Simulation summary

crystal	symmetry	theory	result
C12H13CsO9	P-1	r²SCAN+rVV10	Cs 5p electron count per atom (filled states) 6.0; occupied Cs 5p band centre relative to the VBM -6.34 eV; H 1s electron count per atom (filled states) 0.6; occupied H 1s band centre relative to the VBM -5.88 eV; C 2p electron count per atom (filled states) 2.5; occupied C 2p band centre relative to the VBM -4.94 eV
FePdAl2	P4/mmm	r2SCAN	cell volume per atom 13.0 Å^3/atom
KInS2	C2/c	r²SCAN+rVV10 shifted to the HSE06 gap	optical absorption edge at 1 μm⁻¹ (direct transitions only) 3.27 eV; computed offset of the absorption onset above the band gap 0.03 eV; optical absorption edge at 10 μm⁻¹ (direct transitions only) 3.99 eV; optical absorption coefficient for vertical transitions at a wavelength of 589 nm 0.00 per μm; ideal solar conversion efficiency of a 0.5 micron thick PV cell without phonon-assisted absorption 2.3 %
CaMgIn6	P4/mmm	r2SCAN	interband part of Im ε(ω) at a photon energy of 0.5 eV 112; interband part of Im ε(ω) at a photon energy of 0.75 eV 82; interband part of Im ε(ω) at a photon energy of 1 eV 65; interband part of Im ε(ω) at a photon energy of 1.25 eV 40; interband part of Im ε(ω) at a photon energy of 1.5 eV 25; interband part of Im ε(ω) at a photon energy of 2 eV 13
La4Bi2PN2	C2/m	r²SCAN+rVV10	computed band-gap energy 0.00 eV
Li5NIBr	Imm2	r2SCAN	m_h* along a 3.0 mₑ; c-axis hole mass m_h,c 12 mₑ
Zr4AuZn3	Pmm2	r2SCAN	Zr 4d electron count per atom (filled states) 3.3; centre of gravity of the occupied Zr 4d states with respect to the Fermi energy -1.55 eV; Au 5d electron count per atom (filled states) 9.5; centre of gravity of the occupied Au 5d states with respect to the Fermi energy -5.43 eV; Zn 3d electron count per atom (filled states) 9.9; centre of gravity of the occupied Zn 3d states with respect to the Fermi energy -7.25 eV
K3La2BiS6	C2/m	r²SCAN+rVV10	m_h* along a 2.0 mₑ; hole effective mass along the b axis 2.1 mₑ
ZnSiP	C2/m	r2SCAN	single-crystal elastic constant C46 -4.3 GPa
NbGaAl2	I-4m2	r2SCAN	D(E_F) 0.14 per eV per atom
ordered In1.5Ga0.5O3	R-3	r2SCAN	pressure derivative of the band gap 40.3 meV/GPa; computed hydrostatic deformation potential of the gap (dE_g/dlnV) -7.16 eV; computed direct-gap volume deformation potential a_V -6.50 eV; bulk modulus B 177 GPa
Hf2CoPt9	P4/mmm	r2SCAN	Hf 5d electron count per atom (filled states) 2.9; centre of gravity of the occupied Hf 5d states with respect to the Fermi energy -3.88 eV; Co 3d electron count per atom (filled states) 7.5; centre of gravity of the occupied Co 3d states with respect to the Fermi energy -2.89 eV; Pt 5d electron count per atom (filled states) 8.9; centre of gravity of the occupied Pt 5d states with respect to the Fermi energy -3.60 eV
Eu2MgNpO6	C2/m	r²SCAN+U	magnetization M 1.50 μ_B/atom
PON3F2	P-1	r²SCAN+rVV10	energy above hull (E_hull) 321 meV atom⁻¹; energy of cohesion 4.38 eV atom⁻¹; density ρ 2.27 g cm⁻³
Mg4Au2Ga3	P-1	r2SCAN	NN Au–Ga separation 2.61 Å; NN Mg–Au separation 2.77 Å
BaCaInN	Cmcm	r²SCAN+rVV10	bulk modulus B 38 GPa
Ta6Nb3Au	P21/m	r2SCAN	density of states at the Fermi energy including spin-orbit interaction 0.88 per eV per atom
Ti4IrSb2	I4/mcm	r2SCAN	magnetization M 0.00 μ_B/atom
Ca2YAg9	R-3m	r2SCAN	lightness in the CIE L*a*b* color space 90; colour parameter a* -2; yellowness (b*) 14; CIE 1976 a,b chroma 14
MgPdAs	F-43m	r2SCAN	average interband ε₂ between 800 and 2500 nm 10
Na3GaRh2O6	C2/m	HSE06	computed minimum direct energy gap 3.81 eV; bandgap calculated with spin–orbit coupling (SOC) 3.76 eV
6H-ZnSe	P63mc	r2SCAN	single-crystal elastic constant C11 108 GPa; single-crystal elastic constant C12 49.0 GPa; single-crystal elastic constant C13 37.3 GPa; single-crystal elastic constant C33 122 GPa; single-crystal elastic constant C44 25.6 GPa
FeNiB	Ima2	r2SCAN	shortest B–B distance 2.09 Å; NN Ni–B separation 2.12 Å; NN Fe–B separation 2.15 Å
Ba4Zn3	R-3m	r2SCAN	logarithmic volume derivative of the magnetic moment 2.02; bulk modulus B 17.6 GPa